cubic Ir₂CoS₄ (Fd3̄m); r²SCAN linear response, Monte Carlo; antiferromagnetic ordering temperature T_N from linear-response exchange parameters 191 K
NaC2N3 (C2); r2SCAN meta-GGA; ΔHf -0.21 eV/atom
hexagonal Ga₆Co₅Li (P6/mmm); a learned potential, which relaxed it where DFT didn't; MLIP-optimized volume 13.34 Å³/atom; formation energy after relaxation with a machine-learned potential only -0.138 eV/atom; energy relative to competing phases after MLIP-only relaxation 198 meV atom⁻¹
hexagonal FeHf₂P₂ (P6₃/mmc); r2SCAN meta-GGA; largest atom-resolved magnetic moment 1.27 μ_B; μ_0M_s 0.00 T; magnitude of the spin polarisation of the Fermi-level density of states 0.0 %; FM stabilisation energy against the most favourable competing order -16 meV per magnetic atom
orthorhombic BeBrF (P2₁2₁2₁); HSE06 hybrid DFT; ΔHf -2.25 eV/atom
Ta2OsB2 (P4/mbm); DFT (PBE); density ρ 15.83 g/cm3; formation energy with respect to competing phases 20 meV atom⁻¹; E_coh 8.08 eV/atom; D(EF) 0.37 per eV per atom
Mn4TlP3 (P4/mmm); r2SCAN meta-GGA; ΔHf -0.43 eV/atom
monoclinic Cr₃LuSe₆ (C2/m); r²SCAN+rVV10; density ρ 6.07 g/cm3; formation energy with respect to competing phases 1 meV atom⁻¹; E_coh 4.35 eV/atom
TiP2S6 (Fdd2); G0W0 with the Bethe-Salpeter equation (from r²SCAN); computed optical bandgap at the G0W0/BSE level 2.04 eV; lowest direct excitonic transition energy from G₀W₀ and the Bethe–Salpeter equation 2.06 eV; computed exciton binding energy included in the optical gap 0.58 eV
tetragonal LaLiO₂ (P4/mmm); r²SCAN+rVV10; magnetic moment per atom 0.00 μ_B/atom
orthorhombic NaSiBO₄ (Pca2₁); r2SCAN meta-GGA; r2SCAN electronic dielectric constant 2.47
orthorhombic MnErC₂ (Amm2), double counting: fixed, kelvin: 600; PBEsol+DMFT at 600 K with a fixed double counting, paramagnetic (remark: 4f levels left out; 4f moments left out); computed paramagnetic-phase band gap from dynamical mean-field theory 0.0 eV; m*/m_band (DMFT) 3.2; DMFT-calculated electronic heat capacity coefficient per f.u. 21.0 mJ/(mol K²); DMFT persistent local moment 1.6 μ_B; DMFT instantaneous local magnetic moment 2.44 μ_B
rhombohedral SmTlS₂ (R3̄m); HSE06 hybrid DFT (remark: 4f levels left out); computed bandgap 2.05 eV
orthorhombic WTi₆B₂ (Cmmm); r2SCAN meta-GGA; ΔHf -0.32 eV/atom
TmAgTe2 (P2/m); r²SCAN+rVV10; average volume per atom 30.4 Å³/atom
hexagonal LiKSiF₆ (P6₃mc); r2SCAN meta-GGA; r2SCAN electronic dielectric constant 1.85
tetragonal NiCoTa₄ (I422); r2SCAN meta-GGA; average volume per atom 15.4 Å³/atom
monoclinic La₄I₂BrCl₃ (Cm); HSEsol; ΔHf -1.83 eV/atom
RbTlO (C2/m); DFT (PBE); computed bandgap 1.22 eV
monoclinic NbLa₂KO₆ (C2/m); r2SCAN meta-GGA; average volume per atom 15.8 Å³/atom
orthorhombic YAsS (Pnma); r²SCAN+rVV10; average volume per atom 20.6 Å³/atom
Ca3Ni4Ga4 (I-43m); DFT (PBE); ΔHf -0.49 eV/atom
monoclinic Ta₄Cr₂O₁₃ (C2/m); DFT (PBE); magnetic moment per atom 0.00 μ_B/atom
NaFeAlH6 (F-43m); r2SCAN meta-GGA; theoretical gravimetric H₂ release capacity 5.41 %
monoclinic AuAgF₄ (C2/m); r²SCAN with spin-orbit coupling; r²SCAN spin-splitting energy ΔE at the VBM 0.000 meV; Rashba parameter at the VBM (r2SCAN) 0.00 eV Å; CB-edge spin splitting Δc from r2SCAN 0.000 meV; αR (CBM, r2SCAN) 0.00 eV Å; valley splitting at the valence band maximum (r2SCAN) 0.000 meV
triclinic C₄N₂Cl₆ (P1̄); r²SCAN+D4; magnetic moment per atom 0.00 μ_B/atom
MgAg2Sn (Pmma); DFT (PBE); ΔHf -0.12 eV/atom
triclinic BaCo₂O₆C (P1); r²SCAN+U; density ρ 4.85 g/cm3; formation energy with respect to competing phases 87 meV atom⁻¹
rhombohedral IrMnNa₂O₆ (R3); HSE06 hybrid DFT; HSE06 band gap 1.72 eV
orthorhombic YBH₄Br₂ (Imm2); G0W0 with the Bethe-Salpeter equation (from r²SCAN) (remark: estimated for the indirect exciton, with the direct one at 5.11 eV); computed optical bandgap at the G0W0/BSE level 4.89 eV
monoclinic VPO₄·H₂O (C2/c); r²SCAN+U+rVV10; magnetic moment per atom 0.22 μ_B/atom
rock-salt MnO (Fm-3m), start: HSE06; spin-polarised G₀W₀@HSE06; E(lowest unoccupied d) − E_CBM (G₀W₀/HSE06) 2.02 eV